Calculated properties

a free-standing (0001) film of 7 cation layers cut from wurtzite (P63mc) AlN, 2×2 cell, with 3 × (OH⁻ added on the positive face and H⁺ added on the negative face), doped with 1 Sc for Al per 33 Å² cell, dopants in the middle layers | PBEsol on r²SCAN+rVV10 geometries (remark: not checked against measurements) | solution energy (taking up rock-salt ScN and giving off wurtzite AlN) 1.429 eV per Sc